Calculated properties

Ge1 Ni1 Pt1 Si1 (Pmn21); LDA; mean density of states in a window of roughly ±0.2 eV centred on E_F: 0.266 states/eV per atom
Re1 S4 W1 (Cm), +3% (100) biaxial strain; PBEsol (remark: doubtful: the average over energy may be far from the value at the Fermi level itself, and can even change the other way); mean density of states in a window of roughly ±0.2 eV centred on E_F: 0.475 states/eV per atom
Hf1 Pd1 Te4 (P2/m); r2SCAN; mean density of states in a window of roughly ±0.2 eV centred on E_F: 0.409 states/eV per atom
Pb2Zn2SeTe3 (Pmmm), on the lattice of Pb2Sn2SeTe3; PBE; mean density of states in a window of roughly ±0.2 eV centred on E_F: 0.364 states/eV per atom
Ag3 Ni1 (P4/mmm), -1% uniaxial strain parallel to [110]; WC (remark: doubtful); mean density of states in a window of roughly ±0.2 eV centred on E_F: 0.559 states/eV per atom
Ag5 Cu2 In3 (Pm), at a pressure of 1.5 GPa; WC; mean density of states in a window of roughly ±0.2 eV centred on E_F: 0.306 states/eV per atom
VNb3N4 (R-3m), at 4 GPa; r2SCAN; mean density of states in a window of roughly ±0.2 eV centred on E_F: 0.583 states/eV per atom
CaF2-type CoSi2, uniaxial [110] strain of +3%, laterally clamped; r2SCAN; mean density of states in a window of roughly ±0.2 eV centred on E_F: 0.325 states/eV per atom; average v_F: 7.716 10⁵ m/s
Co1 Ni2 Si6 (I4/mmm); MS2; mean density of states in a window of roughly ±0.2 eV centred on E_F: 0.139 states/eV per atom
Ag1 In1 Sn1 (Cm), +2% equibiaxial strain in (010), other strain components zero; revPBE; mean density of states in a window of roughly ±0.2 eV centred on E_F: 0.462 states/eV per atom
BP (Fm-3m); PBE; mean density of states in a window of roughly ±0.2 eV centred on E_F: 0.374 states/eV per atom; average v_F: 11.00 10⁵ m/s
C5 Ta2 Ti1 W2 (C2/m); PBEsol; mean density of states in a window of roughly ±0.2 eV centred on E_F: 0.342 states/eV per atom